Simulation summary

With PBE, we obtain for a neutral missing sulfur atom (Va_{S}) (next to 4 Sc and 1 V) in tetragonal ScVSi2S2 (space group P4mm) (24-site supercell) a density of states N(E) averaged over approximately E_F ± 0.4 eV of 0.518 states/eV per atom, a spin polarization near E_F of 13.23 %, a net spin magnetisation per cell of 1.712 μ_B and a largest on-site spin moment of 0.841 μ_B.

With WC, we obtain for trigonal Pd2HgTe3 (palladium mercury telluride) (space group P-3m1) a density of states N(E) averaged over approximately E_F ± 0.4 eV of 0.320 states/eV per atom.

Calculations on Al3NSb2 (space group P3m1) with PBE (remark: doubtful) yield a density of states N(E) averaged over approximately E_F ± 0.4 eV of 0.241 states/eV per atom.

Calculations on monoclinic intermetallic TiNb2Mo5 (space group Cm) (ε_biaxial = -2.4%, strain plane (001) in the ordered-cell basis) with r²SCAN yield a density of states N(E) averaged over approximately E_F ± 0.4 eV of 0.659 states/eV per atom.

Calculations on a neutral niobium antisite on the tungsten site (NbW) in hexagonal NbWSe4 (niobium tungsten selenide) (space group P-6m2) (24-site supercell) with r2SCAN+D3(BJ) yield a density of states N(E) averaged over approximately E_F ± 0.4 eV of 0.537 states/eV per atom.

Calculations on a neutral missing molybdenum atom (VMo) (site 2 of 2) in δ3-MoN (32-site supercell) with r²SCAN yield a density of states N(E) averaged over approximately E_F ± 0.4 eV of 0.401 states/eV per atom.

Calculations on TiTaCo3Al3 (space group P-4m2) with LDA yield a density of states N(E) averaged over approximately E_F ± 0.4 eV of 1.050 states/eV per atom and a largest on-site spin moment of 0.005 μ_B.

With rVV10, we obtain for a tantalum atom occupying a niobium lattice site (TaNb) in hexagonal NbMoSe2Te2 (space group P-6m2) (1-in-4 replacement) (remark: doubtful) a density of states N(E) averaged over approximately E_F ± 0.4 eV of 0.464 states/eV per atom.